{"formula": "dissociation step *Mo(OH)F4 → *MoF4 + *OH on the (110) facet of Mo", "xc": "rev-vdW-DF2", "stretched Mo-O bond length in the TS geometry (bond breaking) [Å]": 2.66, "imaginary frequency of the transition state (magnitude, rigid slab) [cm⁻¹]": 124, "q_Bader(ads) at the TS [e]": -1.68, "zero-point vibrational energy correction to the forward reaction barrier [eV]": -0.04}